Simulation summary

At the EAM (force field) level, Ni4PtFe (C2/m) (remark: without LO-TO splitting) shows a highest phonon wavenumber at q = 0 (without LO–TO splitting) of 301 cm-1. At the DFT-PBEsol level, cadmium selenate (Pmn21) (remark: without LO-TO splitting) shows a highest phonon wavenumber at q = 0 (without LO–TO splitting) of 858 cm-1. At the PET-MAD-S 1.6 (machine-learned potential) level, Sb4GaP3As2 (Cm) (remark: without LO-TO splitting) shows a highest phonon wavenumber at q = 0 (without LO–TO splitting) of 317 cm-1. According to DFT-PBEsol, SbB4N5 (I-4) (remark: without LO-TO splitting) has a highest phonon wavenumber at q = 0 (without LO–TO splitting) of 964 cm-1.